Calculated properties

Calculations on an O dangling bond (backed by three Hf) near the interface of amorphous HfO2 on monolayer WS2 (1.9 Å into the amorphous HfO2 from interface 1) with HISS (remark: one site in one model; one charge is only metastable; the glass itself may hold the carrier; the same calculation in HSE06 missed its lab check) yield a trap energy above the valence band of 1L WS2, 0/-1 transition of -0.49 eV.